Simulation summary

| Crystal | Space group | Method | G<sub>Hill</sub> [GPa] | Modulus of elasticity (Hill average) [GPa] | Elastic tensor component C<sub>11</sub> [GPa] | Elastic tensor component C<sub>12</sub> [GPa] | Elastic tensor component C<sub>13</sub> [GPa] | Elastic tensor component C<sub>33</sub> [GPa] |
|---|---|---|---|---|---|---|---|---|
| Se4 Tl2 Zn1 | I-4 | PET-OMAD-S (machine-learned potential) | 16.95 | 42.75 | 39.86 | 21.34 | 24.88 | 49.72 |